When the (010) surface of Hf3Rh2CuGaAl2 (space group Amm2) (18.5 Å film) is calculated with BEEF-vdW (remark: doubtful), the density of states N(E) averaged over approximately EF ± 0.2 eV is 0.495 states/eV per atom.
When the Ti₅Cu(100) surface (space group No. 65) (d_slab = 6.0 Å) is calculated with HSE, the density of states N(E) averaged over approximately EF ± 0.2 eV is 0.744 states/eV per atom.